{"compound": "lanthanum yttrium oxide", "space_group": "Ibca", "method": "r²SCAN", "percent change of axes for 1 percent of volume (a)": 0.36, "percent change of axes for 1 percent of volume (b)": 0.33, "percent change of axes for 1 percent of volume (c)": 0.31}
{"compound": "C₁₂H₂₄MgO₂", "space_group": "P1̄", "system": "electron transport", "method": "r²SCAN+SOC", "Seebeck coefficient at 300 K (doping 1e+18 per cm³) [μV/K]": -664, "Seebeck coefficient at 300 K (doping 1e+19 per cm³) [μV/K]": -466, "Seebeck coefficient at 300 K (doping 1e+20 per cm³) [μV/K]": -272, "Seebeck coefficient at 300 K (doping 1e+21 per cm³) [μV/K]": -96}
{"compound": "K3ScSb2O6", "space_group": "P-3m1", "method": "r²SCAN", "vibrational free energy (50 K) [meV/atom]": 50, "vibrational free energy (100 K) [meV/atom]": 48, "vibrational free energy (200 K) [meV/atom]": 34, "vibrational free energy (298 K) [meV/atom]": 11, "vibrational free energy (600 K) [meV/atom]": -99, "vibrational free energy (1000 K) [meV/atom]": -302}
{"compound": "CsAgPSe₃", "space_group": "P2₁/c", "method": "r²SCAN+rVV10", "rms displacement at 298 K (Cs, a) [Å]": 0.200, "rms displacement at 298 K (Cs, b) [Å]": 0.166, "rms displacement at 298 K (Cs, c) [Å]": 0.179, "rms displacement at 298 K (Ag, a) [Å]": 0.146, "rms displacement at 298 K (Ag, b) [Å]": 0.233, "rms displacement at 298 K (Ag, c) [Å]": 0.161}
{"compound": "Mg2AsN3", "space_group": "Cmc21", "system": "holes", "method": "r²SCAN+SOC", "highest power factor over relaxation time (300 K) [×10¹⁰ W/(m K² s)]": 17, "highest power factor over relaxation time (600 K) [×10¹⁰ W/(m K² s)]": 48, "highest power factor over relaxation time (900 K) [×10¹⁰ W/(m K² s)]": 62}
{"compound": "Ba2CaGa2P4", "space_group": "C2/m", "method": "r²SCAN+rVV10", "mean on site force constant (Ba) [N/m]": 62, "mean on site force constant (Ca) [N/m]": 88, "mean on site force constant (Ga) [N/m]": 127, "mean on site force constant (P) [N/m]": 112}
{"compound": "Ga-1212 (Sr₂YCu₂GaO₇)", "method": "r²SCAN", "formation energy [eV/atom]": -2.37}
{"compound": "Mg₂NiO₃", "space_group": "Immm", "method": "r²SCAN+U", "isochoric specific heat at 298 K [J/(g K)]": 0.728}
{"compound": "LiNdGeO₄", "space_group": "Pbcn", "method": "r²SCAN", "strongest infrared line [cm-1]": 733, "strongest infrared line's intensity [km/mol]": 664, "total infrared intensity [km/mol]": 4731, "highest polar longitudinal frequency [cm-1]": 836}
{"compound": "zinc disulfate", "space_group": "P1̄", "method": "r²SCAN", "mean phonon frequency (Zn) [cm-1]": 165, "mean phonon frequency (S) [cm-1]": 678, "mean phonon frequency (O) [cm-1]": 522}
{"compound": "Tl₂Ni(H₂P₂O₇)₂·2H₂O", "space_group": "P1̄", "method": "HSE", "electronic permittivity": 2.69, "refractive index": 1.64, "birefringence": 0.027, "reflectance below the gap": 0.059, "electronic polarisability [Å³ per formula unit]": 30.1}
{"compound": "Ca3VN3", "space_group": "Cmcm", "system": "electrons", "method": "r²SCAN+SOC", "remark": "The undoped crystal's own electrons and holes change the coefficient by 10 μV/K or more up to 10¹⁹ per cm³ at 900 K, and the second set's often at heavier doping and lower temperature too. Those values hang on the gap, and on giving electrons and holes the same relaxation time. r2SCAN usually makes a gap too narrow. HSE06 gives these bands a gap of 1.89 eV", "Seebeck coefficient at 900 K (doping 1e+18 per cm³) [μV/K]": -266, "Seebeck coefficient at 900 K (doping 1e+19 per cm³) [μV/K]": -532, "Seebeck coefficient at 900 K (doping 1e+20 per cm³) [μV/K]": -354, "Seebeck coefficient at 900 K (doping 1e+21 per cm³) [μV/K]": -178}
{"compound": "CdInAsS", "space_group": "R3m", "method": "r²SCAN+rVV10 and r²SCAN", "remark": "signs depend on the cell's orientation", "piezoelectric strain coefficient (d15) [pC/N]": 2.2, "piezoelectric strain coefficient (d22) [pC/N]": 1.4, "piezoelectric strain coefficient (d31) [pC/N]": 0.9, "piezoelectric strain coefficient (d33) [pC/N]": -3.1}
{"compound": "NbSe₂Cl₂", "space_group": "P1̄", "system": "electron transport", "method": "r²SCAN+SOC", "remark": "The undoped crystal's own electrons and holes change the coefficient by 10 μV/K or more up to 10¹⁸ per cm³ at 900 K, and the second set's often at heavier doping and lower temperature too. Those values hang on the gap, and on giving electrons and holes the same relaxation time. r2SCAN usually makes a gap too narrow. HSE06 gives these bands a gap of 1.87 eV", "Seebeck coefficient at 600 K (doping 1e+18 per cm³) [μV/K]": -727, "Seebeck coefficient at 600 K (doping 1e+19 per cm³) [μV/K]": -529, "Seebeck coefficient at 600 K (doping 1e+20 per cm³) [μV/K]": -330, "Seebeck coefficient at 600 K (doping 1e+21 per cm³) [μV/K]": -133}
{"compound": "chromium niobate", "space_group": "C2/m", "method": "r²SCAN+U", "remark": "without LO-TO splitting", "highest zone-center phonon frequency [cm-1]": 895}
{"compound": "erbium monosilicate", "space_group": "P2₁/c", "method": "r²SCAN", "remark": "without LO-TO splitting", "highest zone-center phonon frequency [cm-1]": 1048}
{"compound": "MgCd3Te4", "space_group": "I-42m", "method": "r²SCAN+rVV10", "highest mode slope [cm-1/GPa]": 10.5, "highest mode Gruneisen parameter": 1.72, "least Gruneisen parameter of modes from 50 cm-1": -1.3, "bulk modulus [GPa]": 42}
{"compound": "BaPbSi₂O₆", "space_group": "Cmcm", "method": "r²SCAN", "energy above hull [meV/atom]": 0.0, "cohesive energy [eV/atom]": 5.95, "density [g/cm³]": 5.26, "formation energy with spin-orbit coupling [eV/atom]": -2.796}
{"compound": "Mn₂CrVSe₆", "space_group": "R3", "method": "r²SCAN", "vibrational free energy (50 K) [meV/atom]": 29, "vibrational free energy (100 K) [meV/atom]": 25, "vibrational free energy (200 K) [meV/atom]": 5, "vibrational free energy (298 K) [meV/atom]": -26, "vibrational free energy (600 K) [meV/atom]": -164, "vibrational free energy (1000 K) [meV/atom]": -406}
{"compound": "wadsleyite (magnesium orthosilicate)", "space_group": "Imma", "system": "300 K", "method": "r²SCAN", "frequency below which heat is carried in 100 nm grains (50%) [cm-1]": 156, "frequency below which heat is carried in 100 nm grains (90%) [cm-1]": 330}
{"compound": "EuBi₂O₄I", "space_group": "P4/mmm", "method": "r²SCAN", "remark": "without LO-TO splitting", "highest zone-center phonon frequency [cm-1]": 512}
{"compound": "Zn3ScGaO6", "space_group": "R3m", "method": "r²SCAN", "mean phonon frequency (Zn) [cm-1]": 187, "mean phonon frequency (Sc) [cm-1]": 268, "mean phonon frequency (Ga) [cm-1]": 251, "mean phonon frequency (O) [cm-1]": 453}
{"compound": "Ba2Mg2P3", "space_group": "C2/m", "system": "holes", "method": "r²SCAN+SOC", "remark": "The undoped crystal's own electrons and holes change the coefficient by 10 μV/K or more up to 10¹⁸ per cm³ at 600 K and up to 10¹⁹ at 900 K, and the second set's often at heavier doping and lower temperature too. Those values, of which some even have their sign reversed, hang on the gap, and on giving electrons and holes the same relaxation time. r2SCAN usually makes a gap too narrow. HSE06 gives these bands a gap of 0.94 eV", "Seebeck coefficient at 600 K (doping 1e+18 per cm³) [μV/K]": 370, "Seebeck coefficient at 600 K (doping 1e+19 per cm³) [μV/K]": 402, "Seebeck coefficient at 600 K (doping 1e+20 per cm³) [μV/K]": 210, "Seebeck coefficient at 600 K (doping 1e+21 per cm³) [μV/K]": 26}
{"compound": "vanadium", "space_group": "Im3̄m", "method": "r²SCAN", "plasma energy [eV]": 8.2, "root mean square Fermi speed [×10⁶ m/s]": 0.46, "states of both spins at Fermi level [per eV per atom]": 1.65, "electron phonon coupling lambda": 1.75, "transport electron phonon coupling": 1.65, "phonon energy below which half of the transport coupling lies [meV]": 20, "lab value": "plasma energy 5.2 eV, electron–phonon coupling constant 0.6 (empirical, from tunnelling or Tc measurements)"}
{"compound": "BaAsS3", "space_group": "P21/c", "system": "at 300 K", "method": "r²SCAN+rVV10", "median free path (heat carriers) [nm]": 37, "median speed (heat carriers) [km/s]": 1.9, "median lifetime (heat carriers) [ps]": 17}
{"compound": "BiInSeS₂", "space_group": "P2₁/m", "system": "electron transport", "method": "HSE06+SOC", "Seebeck coefficient at 900 K (doping 1e+18 per cm³) [μV/K]": -571, "Seebeck coefficient at 900 K (doping 1e+19 per cm³) [μV/K]": -377, "Seebeck coefficient at 900 K (doping 1e+20 per cm³) [μV/K]": -194, "Seebeck coefficient at 900 K (doping 1e+21 per cm³) [μV/K]": -57}
{"compound": "Hg₂CdSeS₂", "space_group": "Cmc2₁", "method": "r²SCAN+rVV10", "mean phonon frequency [cm-1]": 140, "Debye temperature of the mean phonon frequency [K]": 268, "widest phonon gap [cm-1]": 43, "zero point energy [meV/atom]": 26.0, "isochoric specific heat at 298 K [J/(g K)]": 0.216}
{"compound": "Lu₃(SeO₃)₄F", "space_group": "P6₃", "system": "300 K", "method": "r²SCAN", "lattice thermal conductivity within one 100 nm grain (a) [W/(m K)]": 0.76, "lattice thermal conductivity within one 100 nm grain (b) [W/(m K)]": 0.76, "lattice thermal conductivity within one 100 nm grain (c) [W/(m K)]": 1.5}
{"compound": "perovskite gadolinium orthogallate", "method": "r²SCAN", "rms displacement along one axis at 0 K (Gd) [Å]": 0.031, "rms displacement along one axis at 0 K (Ga) [Å]": 0.035, "rms displacement along one axis at 0 K (O) [Å]": 0.054}
{"compound": "Ta₄CuGe", "space_group": "I422", "method": "r²SCAN", "electron phonon coupling lambda": 0.45, "three lowest branches share of lambda [%]": 31, "superconducting temperature [K]": 0.59, "superconducting temperature anisotropic [K]": 0.65, "superconducting temperature by McMillan's formula [K]": 0.66, "superconducting temperature by Allen and Dynes formula [K]": 0.67}
{"compound": "NaSrP3O9", "space_group": "P-1", "system": "at 300 K", "method": "r²SCAN", "median free path (heat carriers) [nm]": 9.6, "median speed (heat carriers) [km/s]": 2.7, "median lifetime (heat carriers) [ps]": 3.2}
{"compound": "cubic perovskite lithium barium fluoride", "method": "r²SCAN", "volume [Å³/atom]": 12.6}